First-principles data

Cs2CrI4 (P4/mmm) by DFT-r2SCAN => maximum local magnetic moment 3.70 Bohr magnetons, net magnetization 0.00 T, energy of the lowest non-ferromagnetic order relative to the ferromagnetic state -4 meV per magnetic atom